When PNO in Cc (+3% biaxial strain in the (001) plane) is calculated with DSH, the calculated minimum direct band gap is 8.865 eV.

We ran HSE06 on orthorhombic PbO₂ in Pnnm and found that its calculated minimum direct band gap is 0.407 eV.

We ran rev-vdW-DF2 on rhombohedral Mg₂Cd₃S₅ in R3m and found that its calculated minimum direct band gap is 1.531 eV.

We ran r2SCAN on cubic LiTiPtAl in F4̄3m (on the lattice of LiTiPtIn) and found that its calculated minimum direct band gap is 1.488 eV.